{"compound": "Sr3Zn2Al7", "space_group": "C2/m", "system": "neutral vacancy on the Sr sublattice (V_Sr) (16-fold site), 36-atom supercell, elemental reference states", "method": "r2SCAN+rVV10", "remark": "doubtful: it includes the strain energy of another functional's geometry", "E_f [eV]": 2.24}